Simulation summary

We ran HSE06 on O8P2Zn3 in P21/c and found that its calculated bandgap energy is 5.53 eV.
When AlO4P in Cmmm is calculated with DD-r2SCANH, the calculated bandgap energy is 7.13 eV. Measurements on AlO4P (phase not stated) find an optical gap of 8.1 eV.
When CaO4Ti2 in I41/a is calculated with r2SCAN+U, the calculated bandgap energy is 1.48 eV.
When As14Cs8FO3V in P1 is calculated with HSE06, the calculated bandgap energy is 2.09 eV.
We ran HSE06 on Ca5P3 in Cmcm and found that its calculated bandgap energy is 0.00 eV.
We ran r2SCAN+U on NaCr3O8 in C2/m and found that its calculated bandgap energy is 1.90 eV.
When Sr2MnO3 in Pnma is calculated with r2SCAN, the calculated bandgap energy is 2.15 eV.
We ran HSE06 on Ag2InZn in Cmcm and found that its calculated bandgap energy is 0.00 eV.
When MoN6W2 in Cmcm is calculated with HSE06, the calculated bandgap energy is 1.70 eV.
When CoSi2Ta in Immm is calculated with r2SCAN, the calculated bandgap energy is 0.00 eV.
When FeIn2Se3S in Pc is calculated with r2SCAN+rVV10, the calculated bandgap energy is 0.00 eV.
We ran HSE06 on alpha-Bi2O3 in P21/c and found that its calculated bandgap energy is 3.37 eV. When it is measured, the band gap is 2.8 eV (α, monoclinic).
We ran r2SCAN on FeHfMnN3 in Cm and found that its calculated bandgap energy is 0.63 eV.
When BaFe2S4 in P4/nbm is calculated with HSE06, the calculated bandgap energy is 2.48 eV.
We ran r2SCAN on AgPt2S3 in P42/mmc and found that its calculated bandgap energy is 0.00 eV.
We ran r2SCAN on BaO6Os2 in P-31m and found that its calculated bandgap energy is 0.91 eV.
When Cu2F6Fe in P21/c is calculated with HSE06, the calculated bandgap energy is 1.91 eV.
When F4GaH in P21/m is calculated with r2SCAN+rVV10, the calculated bandgap energy is 6.52 eV.
When Cr2Se3 in Pbcn is calculated with r2SCAN+rVV10, the calculated bandgap energy is 0.21 eV.
When InSnBSe5 in P-1 is calculated with r2SCAN+rVV10, the calculated bandgap energy is 1.07 eV.
We ran GW (G0W0 from HSE06) on CdTe in Im-3 (start: HSE06) and found that its calculated bandgap energy is 2.66 eV. In experiments on CdTe (phase not stated), the band gap is 1.44 eV (298 K, one of two phases listed, phase not identified).
When CaNaO6OsSi in P21 is calculated with HSE06, the calculated bandgap energy is 1.76 eV.
When Mg3N4Ta2 in P63/mmc is calculated with r2SCAN, the calculated bandgap energy is 0.00 eV.
We ran HSE06 on CrKOS2V in Imma and found that its calculated bandgap energy is 1.19 eV.
We ran r2SCAN+rVV10 on AsMo in P-6m2 and found that its calculated bandgap energy is 0.00 eV.
When AlB24Ga5Mo12Ta6 in Pmmm is calculated with r2SCAN, the calculated bandgap energy is 0.00 eV.
We ran HSE06 on Al6Be2O11 in P21 and found that its calculated bandgap energy is 7.30 eV.
We ran r2SCAN on C2CaO6Sn in P21/c and found that its calculated bandgap energy is 3.63 eV.
When Sc2Re in P-3 is calculated with r2SCAN, the calculated bandgap energy is 0.00 eV.
When CdNa2Te2 in Ibam is calculated with HSE06, the calculated bandgap energy is 2.23 eV.
We ran r2SCAN+U on KFeSiO4 in P21/c and found that its calculated bandgap energy is 3.47 eV.
When FO2Sb in P21/c is calculated with r2SCAN, the calculated bandgap energy is 2.14 eV.